DFT results

tetragonal AlGaZn2Ca(100) (I-4m2, tetragonal), d_slab = 8.1 Å
functional: r²SCAN
remark: doubtful
work function: 3.9 eV

Cd4SSe2Te (Amm2), neutral Te-on-S antisite, 32-atom cell
functional: r2SCANh
calculated widest gap near the Fermi level: 1.285 eV
calculated gap between filled and empty levels: 1.285 eV

hexagonal TiLa3Sb5 (P6_3/mcm, hexagonal), Mg_Ti center, on 1 of 4 sublattice sites
functional: HISS
density of states within about 0.4 eV of the Fermi level: 0.280 states/eV per atom

monoclinic RhRu5 (C2/m, monoclinic)
functional: HSE
density of states within about 0.4 eV of the Fermi level: 0.686 states/eV per atom

tetragonal Ag4Ti(100) (I4/m, tetragonal), d_slab = 6.4 Å
functional: r²SCAN
work function: 4.3 eV

trigonal Ta3HfC2 (P-3m1, trigonal), Ti_Hf center, on 1 of 6 sublattice sites
functional: HSE
density of states within about 0.4 eV of the Fermi level: 0.361 states/eV per atom

tetragonal CaSr4O5(110) (I4/m, tetragonal), d_slab = 22.6 Å
functional: HSE
calculated smallest direct gap: 3.348 eV

Mg3RhCu2In3 (P-62m), (10-10) surface, 19.7 Å film
functional: r²SCAN
mean distance to the nearest neighbour: 2.710 Å
distance between the film's outermost nuclei: 18.32 Å
shortest distance between two atoms: 2.617 Å

hexagonal Ta2Zr (P6_3/mmc, hexagonal)
functional: PET-MAD-S 1.6 (machine-learned potential)
bulk modulus: 138 GPa

tetragonal Cu2AgNi (P4/mmm, tetragonal)
functional: r²SCAN
lattice constant a: 2.730 Å
lattice constant c: 6.774 Å

orthorhombic CaNaClBr2 (Cmcm, orthorhombic)
functional: GGA-PBEsol
bulk modulus: 23 GPa

MnFeNi14 (P4/mmm), neutral Ni vacancy (site 5 of 5), 32-atom cell
functional: r²SCAN
density of states within about 0.4 eV of the Fermi level: 0.931 states/eV per atom
spin polarisation near the Fermi level: -67.54 %
net spin moment of the cell: 31.86 μB
largest spin moment on one atom: 3.624 μB